DFT results

Formula & Symmetry & System & Theory & Result & lab value \\
\hline
hexagonal Ta2V3Si & P6_3/mmc & - & DFT (PBEsol) & total magnetic moment per atom 0.0 Bohr magnetons per atom & - \\
Ho2CuGe4O12 & P-1 & - & r²SCAN+rVV10 & ρ_calc 5.91 g/cm^3; decomposition energy (negative if stable) 66 meV atom⁻¹ & - \\
rhombohedral Y2Ni3Rh & R-3m & - & DFT (r2SCAN) & atomic volume 16 Å3/atom & - \\
Zn5Al7 & Pmm2 & - & DFT (r2SCAN) & shear elastic modulus 32 GPa; modulus of elasticity 87 GPa & - \\
stannite Cu2ZnGeSe4 & - & - & r²SCAN+rVV10 & total magnetic moment per atom 0.0 Bohr magnetons per atom & - \\
monoclinic Mg2Sn2AsP3 & C2 & (001)-oriented surface & r²SCAN+rVV10 & surface energy γ 0.9 J m⁻² & - \\
orthorhombic Sr2SiO4 & Pnma & - & the study of doping limits (r²SCAN, against HSE06's band edges) & n-type pinning energy below the CBM -0.28 eV; Fermi-level limit for hole doping, measured upward from the top of the valence band 0.50 eV & - \\
hexagonal ScFeGe & P-62m & (0001)-oriented surface, slab: large & RPBE & energy of hydrogen adsorption with the revised Perdew–Burke–Ernzerhof (RPBE) functional -1.124 eV & - \\
monoclinic SbSe2 & C2/m & - & r²SCAN+D4 & atomic volume 28 Å3/atom & - \\
orthorhombic In2SnTe & Cmcm & V_Te× & r²SCAN+rVV10 & change in total cell magnetization due to one vacancy 0.00 μ_B & - \\
In31MoO32 & I4mm & - & hybrid DFT (HSE06) & calculated band gap 1.0 eV & - \\
trigonal MnCl2 & P-3m1 & - & DFT (r2SCAN) & formation energy from the elements -1.6 eV/atom & MnCl2 (R-3m): formation enthalpy = -115 kcal/mol (298 K) \\